According to PBEsol, Co at the (101̄2)[12̄10] symmetric tilt grain boundary in hcp Ru (substituting for Ru, 1.46 solute atoms per nm²) (remark: the functionals differ on the solute's moment) has a m_Co, magnetic moment of the Co solute of 0.00 Bohr magnetons. At the PBEsol level, the Σ3 (111) symmetric tilt grain boundary about the [11̄0] axis in CsCl-type RuAl, with Co substituting for Al (3.24 solute atoms per nm²) (remark: the functionals differ on the solute's moment) shows a m_Co, magnetic moment of the Co solute of 1.43 Bohr magnetons. According to LDA, Co at the Σ3 (111)[1-10] symmetric tilt grain boundary (coherent twin) in fcc Cu (substituting for Cu, 3.01 solute atoms per nm²) (remark: the solute's site lies off the boundary plane) has a m_Co, magnetic moment of the Co solute of 0.96 Bohr magnetons.